Computed values

formula; space group; case; functional; remark; result
2H-WS2; P63/mmc, No. 194; ultrathin sheet, layer number N = 1; PET-OMAD-S (machine-learned potential); doubtful: it includes the strain energy of another functional's geometry; formation energy -0.90 eV/atom
PtFeCo3Ni3; C2/m; -; PBEsol; -; average volume per atom 11.2 Å3/atom
trigonal CdZn2S2Te; P3m1, No. 156; Sb_S center (site 1 of 4), substitution level 1/12; PBE; doubtful: it includes the strain energy of another functional's geometry; substitutional energy 1.93 eV
Sr2ScNbO6; I4/m; -; LDA; -; "calculated width of the largest electronic gap close to E_F 2.867 eV; calculated energy separation between the highest filled and lowest empty states 2.867 eV"
tetragonal FeSe (iron selenide); P4/nmm, No. 129; ultrathin sheet, 3 layers thick; LDA; doubtful; electronic DOS in a window of about ±0.2 eV centered on the Fermi energy 0.728 states/eV per atom
hexagonal HfMoN2 (hafnium molybdenum nitride); P-6m2, No. 187; (11-20) surface plane, 7.4 Å thick film; PBE; -; electron work function 4.03 eV
rhombohedral MoSeTe; R3m, No. 160; ultrathin sheet, 4 layers thick; r²SCAN+D3(BJ); -; cleavage energy E_cl 0.54 J/m^2
tetragonal Zn2SiGeAs4; I-4, No. 82; -; PBE; -; "crystallographic density D_x 4.825 g/cm³; average distance from each atom to its closest neighbor 2.428 Å; unit cell dimension a 5.711 Å; c lattice constant 11.21 Å; avg. distance from Ge to its 4 NNs 2.478 Å; avg. distance from Si to its 4 NNs 2.398 Å"